Simulation summary

Compound & Symmetry & Case & Theory & Remark & Result \\
\hline
CoNi5 & P4/mmm & (101) surface, 4.8 Å film & HSE06 & doubtful: the cells may be in different spin or electronic states, so their differences needn't come from the stated change & D(E) averaged from about 0.2 eV below to about 0.2 eV above E$_{F}$ 0.296 states/eV per atom; spin polarization P close to the Fermi level -12.55 %; largest local magnetic moment (spin contribution) 2.247 μ_B \\
(110)-oriented Co$_{5}$Hf$_{4}$Y surface & P4/mmm, no. 123 & 8.9 Å film & PBEsol & - & magnetic moment per atom 0.00 μB/atom \\
Tl2CrFeF6 & I4/mmm & neutral F interstitial, 30-atom cell & HSE06 & - & computed largest energy gap near the Fermi level 1.999 eV; computed highest occupied to lowest unoccupied eigenvalue gap 1.999 eV; net spin magnetization integrated over the cell 23 μ_B; largest local magnetic moment (spin contribution) 3.738 μ_B \\
Si$_{11}$C & P$\bar{4}$m2, no. 115 & P-on-Si substitution (site 4 of 6), 1 in 44 & HSE06 & - & energy of substitution 0.05 eV \\
Mo$_{3}$W$_{2}$S$_{6}$Se$_{4}$ & Cm, no. 8 & - & optB88-vdW & doubtful: it includes the strain energy of another functional's geometry & enthalpy of formation -0.87 eV atom⁻¹ \\
PdPtF$_{5}$ & C2/c, no. 15 & neutral antisite Pt on the Pd sublattice, 28-atom cell & HSE06 & - & D(E) averaged from about 0.4 eV below to about 0.4 eV above E$_{F}$ 0.032 states/eV per atom \\
GaSc$_{4}$N$_{3}$ & P6$_{3}$/mmc, no. 194 & - & OFR2 & - & D(E) averaged from about 0.4 eV below to about 0.4 eV above E$_{F}$ 0.226 states/eV per atom \\
HfNAt & Pmmn, no. 59 & sheet, 2 layers & rVV10 & - & E$_{vac}$ − E$_{VBM}$ 5.17 eV \\
PtCu3Al & R3m & - & r2SCAN+SOC & - & D(E) averaged from about 0.4 eV below to about 0.4 eV above E$_{F}$ 0.381 states/eV per atom \\
TiS & P-6m2 & I substituting for S, 1 in 27 & r2SCAN+SOC & - & energy of substitution 4.01 eV \\
BaYAgSe3 & Cmcm & (110) surface, 8.1 Å film & r2SCAN & - & E$_{vac}$ − E$_{VBM}$ 4.90 eV \\
Zn$_{3}$Hg$_{3}$Se$_{2}$Te$_{4}$ & Pmm2, no. 25 & neutral antisite Zn on the Hg sublattice (site 2 of 3), 24-atom cell, from the pure elements & LDA & doubtful: it includes the strain energy of another functional's geometry & ΔE$_{f}$ -0.46 eV \\
(010)-oriented RuSc$_{2}$GeSi surface & C2/m, no. 12 & 4.0 Å film & HISS & - & vacuum work function 3.98 eV \\
(100)-oriented AlGa$_{2}$Hf$_{2}$ surface & Fdd2, no. 43 & 4.7 Å film & PBEsol & - & E$_{surf}$ 1.83 J/m² \\
Mg$_{3}$Ca & P6$_{3}$/mmc, no. 194 & - & MS-PBEl & doubtful: it includes the strain energy of another functional's geometry & enthalpy of formation -0.03 eV atom⁻¹ \\
Zn$_{3}$As$_{2}$O$_{8}$ & P$\bar{1}$, no. 2 & - & PBEsol+U & - & electron band mass 0.31 m_0 \\
(11$\bar{2}$0)-oriented Ca$_{2}$SF$_{2}$ surface & P$\bar{3}$m1, no. 164 & 9.7 Å film & r2SCAN+D3(BJ) & - & E$_{vac}$ − E$_{VBM}$ 4.77 eV \\
AuPd$_{9}$Ta$_{2}$ & P4/mmm, no. 123 & neutral missing Ta atom, 24-atom cell, from the pure elements & PET-MAD-S 1.6 (machine-learned potential) & - & ΔE$_{f}$ 2.23 eV \\
In$_{3}$AuNi$_{2}$Y$_{3}$ & P31m, no. 157 & neutral missing Ni atom, 27-atom cell, from the pure elements & r2SCAN+rVV10 & - & ΔE$_{f}$ 1.18 eV \\
Ni$_{2}$Pt$_{3}$Ti$_{5}$Ge$_{5}$ & C2, no. 5 & In-on-Ge substitution (site 1 of 3), 1 in 10 & MACE-MPA-0 (machine-learned potential) & - & energy of substitution 0.98 eV \\
MoTa$_{4}$Se$_{10}$ & Cm, no. 8 & Sb-on-Ta substitution (site 3 of 4), 1 in 12 & rev-vdW-DF2 & - & D(E) averaged from about 0.4 eV below to about 0.4 eV above E$_{F}$ 0.497 states/eV per atom \\
InNiNb$_{4}$C$_{2}$ & P$\bar{6}$m2, no. 187 & - & MACE-MPA-0 (machine-learned potential) & - & lowest optical phonon frequency at Γ (imaginary shown as negative) 48.58 1/cm \\
In3SbS6 & P21/m & Si substituting for Sb, 1 in 4 & optB88-vdW & - & net spin magnetization integrated over the cell 1 μ_B; largest local magnetic moment (spin contribution) 0.505 μ_B \\
AgAu$_{4}$ & C2/m, no. 12 & - & PBEsol & - & lowest optical phonon frequency at Γ (imaginary shown as negative) 76.05 1/cm \\
Ti3Ag4 & I4/mmm & - & HSE06 & - & D(E) averaged from about 0.4 eV below to about 0.4 eV above E$_{F}$ 0.357 states/eV per atom; spin polarization P close to the Fermi level 0.26 %; largest local magnetic moment (spin contribution) 0.814 μ_B \\
Cs2IrOCl5 & Cmcm & (001) surface, 4.3 Å film & HISS & - & largest local magnetic moment (spin contribution) 0.826 μ_B \\
MnRh2Al & Fm-3m & (110) surface, 8.4 Å film & HISS & - & magnetic moment per atom 1.28 μB/atom \\
diamond cubic Sn & - & substitutional Mg dopant, 1 in 32 & r2SCAN & doubtful & D(E) averaged from about 0.4 eV below to about 0.4 eV above E$_{F}$ 0.253 states/eV per atom \\
Ta$_{2}$NaKO$_{6}$ & Amm2, no. 38 & neutral missing O atom (2-fold site), 40-atom cell & HSE06 & doubtful: the moment doesn't fit the electron count, so bands are partly filled on this k-mesh & computed largest energy gap near the Fermi level 2.731 eV; computed highest occupied to lowest unoccupied eigenvalue gap 0.000 eV; net spin magnetization integrated over the cell 1.5 μ_B; largest local magnetic moment (spin contribution) 0.077 μ_B \\
Heusler GaIr$_{2}$Mn & - & Fe-on-Mn substitution, 1 in 8 & PBEsol & - & energy of substitution 0.39 eV \\
Ba3ZrCr2O9 & P-3m1 & neutral Li interstitial, 30-atom cell, from the pure elements & PBEsol & - & ΔE$_{f}$ -0.10 eV \\
ScCuO2 & - & (11-20) film, about 10 Å thick, with Al for the outermost Sc & optPBE-vdW & - & E$_{vac}$ − E$_{VBM}$ 5.44 eV \\